Computed values

HfN₂V (space group No. 123) (FM spin arrangement) was studied in GGA-PBEsol (remark: doubtful), where its maximum local spin moment equals 0.830 μ_B.
Ag₃CrO₆V₂ (space group No. 12) was studied in r²SCAN, where its maximum local spin moment equals 2.870 μ_B.